cubic diamond (C), Cr_i, neutral charge state, defect density 1×10²⁰ cm⁻³ by PBEsol (partly with r²SCAN force constants) + T-matrix and Boltzmann transport (remark: the same calculation in r2SCAN missed its lab check; from a small supercell, whose images affect the defect strongly; rough, as a distortion around the defect is nearly unstable) -> reduction of the lattice thermal conductivity at 300 K 89 %, added thermal resistivity at 300 K 3.5 m K/kW